DFT results

Calculations on Be-doped polar orthorhombic Hf0.5Zr0.5O2 (Pca2₁) with Be on 3.12% of cation sites and charge-compensating vacancies on 1.56% of O sites ((111) film at -2% biaxial strain, one quasi-random Zr16Hf15BeO63 cell, uniform polarization reversal with oxygen crossing the cation planes, through Pbcm) with DFT (PBEsol) (remark: the same calculation in r2SCAN+rVV10 missed its lab check; real films switch at far lower fields) yield an intrinsic coercive field from the path's steepest slope (forward) of 15.5 MV/cm and an intrinsic coercive field from the path's steepest slope (backward) of 17.0 MV/cm.